Simulation summary

1. SnO2 (P42/mnm) doped on the Sn site at an atomic ratio Mo/(Mo + Sn) = 2.08% (5.7×10²⁰ cm⁻³), periodic charge-neutral doping, pristine r2SCAN lattice constants, SOC not included: DFT-r2SCAN (remark: not checked against measurements; dopant states pin the Fermi level, so the carrier count is an estimate) mean energy of the second-lowest minority-spin Mo d level in the conduction band (above the valence band edge) 4.27 eV, bottom of the second-lowest minority-spin Mo d level in the conduction band (above the valence band edge) 4.15 eV, top of the second-lowest minority-spin Mo d level in the conduction band (above the valence band edge) 4.37 eV, filling of the second-lowest minority-spin Mo d level in the conduction band 0.0 %, share on Mo of the second-lowest minority-spin Mo d level in the conduction band 52 %